Calculated properties

Ti4MoAl in P4/mmm
functional: HISS
D(E) averaged from about 0.2 eV below to about 0.2 eV above E_F: 0.900 states/eV per atom

Fr2WOCl5 in I4mm, +3% (001) biaxial strain, out-of-plane dimension fixed
functional: GGA-PBEsol
energy relative to the unstrained structure: 3.726 meV/atom
average in-plane normal stress (+ tensile, − compressive): 0.565 GPa

Mg3HgS4 in P-43m, +2% biaxial strain in the (110) plane
functional: r²SCAN
V/N: 24.0 Å³/atom

Ti6Nb2VZn3 in Cmmm, biaxially strained by -2.4% in the (001) plane
functional: GGA-PBEsol
D(E) averaged from about 0.4 eV below to about 0.4 eV above E_F: 1.237 states/eV per atom
energy relative to the unstrained structure: 8.750 meV/atom
average in-plane normal stress (+ tensile, − compressive): -3.962 GPa

beta-WB
functional: PET-MAD-S 1.6 (machine-learned potential)
remark: without LO-TO splitting
top zone-centre optical mode: 655 cm^-1

Fe3SnAl2 in P4/mmm
functional: PET-OMat-S (machine-learned potential)
V/N: 13.0 Å³/atom

Cd2HgS3 in P6_3mc
functional: r²SCAN
V/N: 25.6 Å³/atom

Sr2HfO4 in Pbam
functional: r²SCAN
remark: without LO-TO splitting
top zone-centre optical mode: 643 cm^-1

Mg7CdO8 in Pmmm
functional: PBEsol+D3(BJ)
remark: doubtful: it includes the strain energy of another functional's geometry
formation enthalpy: -2.79 eV/atom

Sc6YGaO12 in R-3
functional: HSE
remark: doubtful: it includes the strain energy of another functional's geometry
mixing energy relative to Sc3YO6 and Sc3GaO6 in the R-3 structure: -18.99 meV/atom

Ca4ZnAl in P4/mmm
functional: r²SCAN
D(E) averaged from about 0.2 eV below to about 0.2 eV above E_F: 0.737 states/eV per atom
Drude ħω_p (rms average over x, y and z): 4.133 eV
ħω_p,ab: 4.131 eV
intraband plasma energy for polarisation parallel to the c axis: 4.138 eV
orientationally averaged ρλ figure of merit: 16.22 10⁻¹⁶ Ω m²
basal-plane ρλ: 16.52 10⁻¹⁶ Ω m²

MgCd4S3Te2 in I-4m2
functional: r²SCAN
remark: without LO-TO splitting
top zone-centre optical mode: 304 cm^-1